A Si atom (bonded to 3 Si at 2.33 to 2.35 Å; 0.0 Å from the defect's centre; 1.0 Å into the Si from the interface) at a Si dangling bond (backed by three Si, a centre of the Pb family) (charge 0; spin moment 1 μB; 1.0 Å into the Si from the interface) in a stack of nitrided Si(110)/SiO2 stack was studied in HSE (remark: one small model of the interface), where its ground-state intrinsic atomic orbital (IAO) charge on the silicon atom equals -0.08 e. A Si atom (bonded to 3 C at 1.81 to 1.83 Å; 0.0 Å from the defect's centre; 1.0 Å into the 4H-SiC from the interface at the Si face (0001) of 4H-SiC) at a Si dangling bond (backed by three C) (charge +1; 1.0 Å into the 4H-SiC from the interface at the Si face (0001) of 4H-SiC) in a stack of polar-face SiO2/4H-SiC interface model 3 was studied in HSE (remark: one small model of the interface), where its ground-state intrinsic atomic orbital (IAO) charge on the silicon atom equals 1.17 e. A Si atom (bonded to 4 O at 1.60 to 1.62 Å; 3.9 Å into the amorphous SiO2 from the interface) in a stack of film of SiO2 on (110) Si0.75Ge0.25 fully strained to Si was studied in HSE (remark: one small model of the interface), where its ground-state intrinsic atomic orbital (IAO) charge on the silicon atom equals 1.85 e.